tausonite (SrTiO$_{3}$), Ir at the Sr position (Ir$_{\mathrm{Sr}}$), 1 out of 8
functional: HSE06
remark: doubtful: the cell's symmetry or starting geometry may have kept it from a lower structure
unit cell dimension a: 3.887 Å
average distance from the dopant site to its 12 nearest neighbors: 2.744 Å
volume change per atom: -0.614 %

tetragonal AgHg$_{2}$AlTe$_{4}$ (space group I-42m)
functional: r2SCAN
unit cell dimension a: 6.471 Å
lattice parameter c: 12.62 Å

MgSn2As2, (11-20) film, about 8 Å thick (on the ordered crystal's own axes)
functional: PBEsol
unit cell dimension a: 6.994 Å
cell length b: 8.689 Å
average nearest-neighbor distance: 2.680 Å
thickness between the outermost atoms: 6.315 Å

trigonal AcScTeO$_{6}$ (space group P312)
functional: r2SCAN
unit cell dimension a: 5.372 Å
lattice parameter c: 5.313 Å

tetragonal LaYRu$_{2}$Si$_{2}$ (space group P4mm)
functional: r2SCAN
unit cell dimension a: 4.230 Å
lattice parameter c: 6.859 Å

BiAt (space group C2/m), As substituting for Bi (3-fold site), 1 in 12
functional: r2SCAN+D3(BJ)
unit cell dimension a: 15.16 Å
cell length b: 4.376 Å
lattice parameter c: 10.75 Å
average distance from the dopant site to its 3 nearest neighbors: 2.785 Å
volume change per atom: -1.404 %

monoclinic Al$_{8}$P$_{7}$As (space group Pm)
functional: r2SCAN
unit cell dimension a: 6.739 Å
cell length b: 3.893 Å
lattice parameter c: 12.90 Å

AuN3Ti4 (space group No. 194), Cl_{N} defect (site 1 of 2), 4.17% Cl doping
functional: r2SCAN
unit cell dimension a: 3.021 Å
lattice parameter c: 23.46 Å
average distance from the dopant site to its 6 nearest neighbors: 2.389 Å
volume change per atom: 1.772 %

hexagonal LaAuGe (space group P6$_{3}$/mmc)
functional: r2SCAN
unit cell dimension a: 4.479 Å
lattice parameter c: 8.293 Å
mass per unit volume: 9.416 g/cm³
average nearest-neighbor distance: 2.829 Å
mean bond length at the La site for 12-fold coordination: 3.314 Å

Fe2PtPd (space group P2/m), Au substituting for Pt, 1 in 8
functional: PBEsol
unit cell dimension a: 5.361 Å
cell length b: 2.680 Å
lattice parameter c: 7.908 Å
average distance from the dopant site to its 12 nearest neighbors: 2.682 Å
volume change per atom: 0.401 %

orthorhombic CaW$_{2}$B$_{6}$ (space group Immm), Al at the B position (Al$_{\mathrm{B}}$) (8-fold site), 1 out of 18
functional: r2SCAN
unit cell dimension a: 3.127 Å
cell length b: 7.175 Å
lattice parameter c: 8.635 Å
average distance from the dopant site to its 2 nearest neighbors: 2.039 Å
volume change per atom: 3.584 %

tetragonal MoNi$_{14}$Ge (space group P4/mmm)
functional: PBEsol
unit cell dimension a: 4.979 Å
lattice parameter c: 6.961 Å